HSE06 on r²SCAN geometries predicts that an H atom (neighbours Zn at 1.81 Å (which has 4 O); nearest O at 2.17 and 2.25 Å) with the most spin in its sphere at interstitial H (charge 0; as H on metal; nearest metals Zn at 1.8 Å, Zn at 2.3 Å, Zn at 2.4 Å, Ga at 2.7 Å and Ga at 2.8 Å) in a-GaZnO (Ga:Zn = 1:2) (remark: a learned potential made the glass; the structure isn't a minimum in HSE06; this form is never the stable one in HSE06) has an isotropic ¹H HFCC of 1046 MHz, a smallest-magnitude principal value of the ¹H hyperfine tensor of 1039 MHz, a principal value of A(¹H) with the second-largest magnitude of 1048 MHz and a principal value of A(¹H) with the largest magnitude of 1051 MHz.
LAK on r²SCAN geometries predicts that an In atom (bonded to 6 O at 2.09 to 2.24 Å) in In-Ga-Zn oxide (amorphous, 1:2:1 metal atomic ratio) (sample 1, generated by quenching, no defect introduced) (remark: such values missed their lab check, which had only other elements; a learned potential made the glass) has a ¹¹⁵In C_Q of 65 MHz.